Computed values

## a-HfO2 on a-In3GaZn2O8, model's only O atom bonded to two Ga and two In in the amorphous In3GaZn2O8 in a stack
PBEsol on HSE06 geometries results
remark: atoms' shifts narrowly missed their lab check; one small model of the interface
O 1s ΔBE (initial state) vs. the a-In3GaZn2O8 interior average: -0.16 eV

## gas-phase reaction SbMe2(SH) → SbMe2 + SH
a collision-limit estimate on ωB97M(2)//PBE0-D3(BJ) results
remark: not checked against measurements
common logarithm of an upper bound on the high-pressure-limit rate constant in s⁻¹ at 200 °C: -12.7
common logarithm of an upper bound on the high-pressure-limit rate constant in s⁻¹ at 300 °C: -7.5
common logarithm of an upper bound on the high-pressure-limit rate constant in s⁻¹ at 400 °C: -3.8

## amorphous Si3N4, surface groups: 4.3 NH2/nm² + 4.3 NH/nm², (cyclopentadienyl)tris(dimethylamido)hafnium adsorbed on a full inhibitor layer of benzenethiol (bound by PhSH + NH2* → C6H5S* + NH3; 3.4 per nm²), less one molecule per cell,, 1.16 nm² periodic slab model
ωB97M-V//r2SCAN+rVV10 results
remark: not checked against measurements; one patch of a glass that a learned potential made; the slab has a lower form
ΔE_ads for the molecularly adsorbed state (negative = stable): -0.99 eV

## reaction TaCl2(NH2)(g) + e⁻ → TaCl(NH2)(g) + Cl⁻(g)
B2GP-PLYP-D3(BJ)//ωB97X-D3(BJ) results
remark: not checked against measurements; a ground state's spin is unsure
thermochemical threshold E_th(0 K): 1.45 eV

## Au3In (Pmmn, orthorhombic), in the setting with a < b
r2SCAN + SOC results
remark: not checked against measurements
ρλ along the a axis at constant λ: 8.72 ×10⁻¹⁶ Ω m²
ρ₀λ product along b (constant mean free path approximation): 9.97 ×10⁻¹⁶ Ω m²
c-axis ρ₀λ figure of merit in the constant-mean-free-path approximation: 11.1 ×10⁻¹⁶ Ω m²
directionally averaged resistivity–mean free path product, constant-λ approximation: 9.84 ×10⁻¹⁶ Ω m²

## Al(C2H5)2F* → Al(C2H5)2* + F* step on the Al-terminated γ-TiAl(110) slab
harmonic transition-state theory on RPBE//rev-vdW-DF2 results
remark: a reactant or product has no intact minimum
log10(k_f/s⁻¹) at 200 °C: 8.5
log10(k_f/s⁻¹) at 300 °C: 9.3
log10(k_f/s⁻¹) at 400 °C: 9.9
log10 of the reactive uptake coefficient per gas-surface collision at T = 300 °C: -4.5

## surface reaction C2H2* + O* ⟶ CHC* + OH* on the Co(0001) slab
RPBE//rev-vdW-DF2 results
activation energy relative to the separately adsorbed reactants: 1.48 eV

## quartz (SiO2) (P3221, trigonal), nearest-neighbor Al_Si–F_i pair, charge +1, spin 1/2, about C1 symmetry, nucleus: F with 1 O at 1.41 Å, part of the defect, 2.98 Å from the atom with the most spin
HSE06 results
remark: a lower, rearranged state exists; HSE06, which gave the structure, may spread the hole too far; in a test radical the isotropic part was over 25% off the all-electron value
¹⁹F isotropic hyperfine interaction A_iso: -4.29 MHz
axial component b of the fluorine-19 hyperfine interaction (A∥ = a_iso + 2b): 0.87 MHz

## MoOCl3* → MoOCl2* + Cl* on Mo(111)
harmonic transition-state theory on rev-vdW-DF2 results
remark: this method missed its lab check on barriers; it probably has a faster way to split; no saddle, as the path falls straight to the products; a reactant or product has no intact minimum; further bonds break past the saddle
common logarithm of the rate constant of the back reaction in s⁻¹ per site, at 300 °C and unit coverages: 4.0

## an extra Ga atom in amorphous SiBCN with 8% H, charge +3, Fermi level at mid-gap, mean over cells' lowest sites
DD-PBE0 on r2SCAN geometries results
remark: not checked against measurements; the glass is a bond-switching model; the guest binds to a flaw of the glass in some cells; the glass settled further in some cells
solution energy relative to a free Ga atom: -0.59 eV

## Ru (P63/mmc, hexagonal), Ti–Ti solute pair (both atoms on Ru lattice sites), supercell size: 96 sites
RPBE on rescaled r2SCAN geometries results
remark: the same calculation in r2SCAN missed its lab check on indium's pairs in Cu and Ag
E_bind for the most energetically favourable geometry found (positive if bound): -0.008 eV

## [1-10]-tilt symmetric (1 1 10) grain boundary in WSi2 (C11b structure)
PBEsol + SOC + Landauer transport results
remark: the same calculation in r2SCAN missed its lab check on pure metals' clean boundaries; sensitive to the cell, as the crystal has few channels
Sharvin-corrected specific resistance: 7.64 fΩ m²
mean electron reflection probability: 54.9 %
Landauer conductance per unit cross-sectional area: 0.07184 ×10¹⁵ S/m²

## amorphous InGaZnO4 surface at a coverage of 6.9 OH per nm², surface Ga atom (bonded to 4 O, and to O of the adsorbate; 2.4 Å below the adsorbate-free surface's top heavy atom) beside intact adsorbed HCOOH, 0.86 nm⁻² coverage
PBEsol ΔSCF on r2SCAN+rVV10 geometries results
remark: its lab check passed, but had no case like this; one small patch, and a learned potential made the glass; the surface is metastable, as it has a lower form; its calibration, in a metal, may not carry over
binding energy E_b of the gallium 2p3/2 level with respect to the vacuum level of the surface without adsorbates (calibrated to one measured line): 1122.12 eV

## free pair of neutral scandium and thallium atoms, lowest-lying state found, measured from the free-atom dissociation limit
scalar-relativistic ωB97M-V results
remark: not checked against measurements
interaction energy at a separation of 0.7 Å: 747.7 eV
interaction energy at a separation of 0.8 Å: 448.9 eV
interaction energy at a separation of 0.9 Å: 281.6 eV

## gas-phase Ta(SH)3⁺ production via e⁻ + Ta(SH)4 → Ta(SH)3⁺ + SH + 2e⁻
B2GP-PLYP-D3(BJ)//ωB97X-D3(BJ) results
remark: not checked against measurements
thermochemical threshold E_th(0 K): 10.78 eV

## indium zinc oxide (amorphous, 1 In per 1 Zn), O atom (bonded to 1 In and 3 Zn; 3.17 Å from the defect) at an O vacancy (charge 0; the missing O was bonded to 2 In and 2 Zn; nearest metals Zn at 1.6 Å, In at 2.0 Å, Zn at 2.1 Å, In at 2.3 Å and Zn at 3.4 Å)
HSE06 on r2SCAN geometries results
remark: such values missed their lab check; a learned potential made the glass; it may ionize in a larger cell
¹⁷O C_Q: -1.88 MHz

## Ge-doped InP (F-43m, 3.1×10²⁰ cm⁻³, 1.56% of In sites substituted), neutral dopants in a periodic supercell, lattice constants fixed at the undoped r2SCAN+rVV10 values, without SOC
r2SCAN results
remark: not checked against measurements; its carriers are neither clearly free nor bound; the conduction band edge is ill-defined
shift with doping of the lowest-lying state of the split conduction band minimum (CBM): -0.143 eV
fraction of conduction-band-edge spectral weight in the lowest of the split levels: 77 %
conduction band edge shift ΔE_c on doping (second-lowest split level): 0.323 eV
fraction of conduction-band-edge spectral weight in the second lowest of the split levels: 22 %

## (110) 180° domain wall in orthorhombic Pca21 Hf0.5Zr0.5O2, with the tetragonal pattern kept and the polar layers in register, cations ordered in planes that alternate along c
PBEsol results
remark: not checked against measurements
domain wall energy per unit area: 318.8 mJ/m²
E_m of the whole wall for one step, with O retained in its cation tetrahedron: 69.8 mJ/m²
polarization change across the domain wall, O staying in its cation tetrahedron: 108.8 μC/cm²

## bare α-Al2O3(0001), ordered monolayer of the phosphonic acid C10H6F17O3P (R-PO(OH)2 → RPO3H* + H*, R = 1H,1H,2H,2H-perfluorodecyl, H* on a surface anion), 2.56 molecules per nm², 1 per cell
optB88-vdW on rev-vdW-DF2 geometries results
remark: not checked against measurements; protons moved, so the layer isn't quite the equation's product; includes a rearrangement of the surface
monolayer formation energy per molecule from the uncoated substrate and the vapor (negative values favorable): -5.44 eV

## aqueous conversion of [Al(C6H5O2)(H2O)4]²⁺ (octahedral, singlet, ligand bound by 1 phenolic O and 1 phenolic OH, protonated at coordinated phenolic O) to [Al(C6H5O2)(H2O)5]²⁺ (octahedral, singlet, ligand bound by 1 phenolic O, protonated at phenolic O), balanced by liquid water; ligand, in any protonation state: catecholate
LC-ωPBE-D3(BJ)/SMD//B3LYP-D4 with no outer waters results
remark: not checked against measurements
ΔG⦵ at 25 °C: 13.1 kJ/mol

## an isolated pair of neutral H and Hf atoms, lowest electronic state found, relative to the separate atoms
scalar-relativistic ωB97M-V results
remark: not checked against measurements
interaction energy at a separation of 0.3 Å: 488.3 eV
interaction energy at a separation of 0.35 Å: 333.7 eV
interaction energy at a separation of 0.4 Å: 236.4 eV

## monoclinic HfO2 (P21/c, monoclinic), point defect Au_i, M_tot = 0 μ_B at q = +1, M_tot = 1 μ_B at q = 0
HSE06 results
remark: one charge is never the lowest (negative U); the host also self-traps holes; such energies were too low in their lab check
E_em^vert (h⁺ capture, initial q = 0): 2.93 eV
vertical absorption energy for exciting a valence band electron to the defect at charge +1: 5.28 eV

## fcc Cu(111) / Ir2Si-terminated MnP-type IrSi(101) junction, bottom layer named first, 10:2 surface-cell coincidence, residual strain ≤ 2.2%, close-packed rows at 7° to those of the preceding crystal
r2SCAN results
remark: an idealized interface
interfacial layer separation between the bottom Cu and the top IrSi: 2.30 angstrom
shortest Cu-Si distance between the lower Cu and the upper IrSi: 2.44 angstrom
shortest Cu-Ir distance between the lower Cu and the upper IrSi: 2.44 angstrom

## CCCC* on Al-terminated RuAl(100)
rev-vdW-DF2 results
remark: this method missed its lab check
E_f (vs. CH4(g), H2(g)): 7.78 eV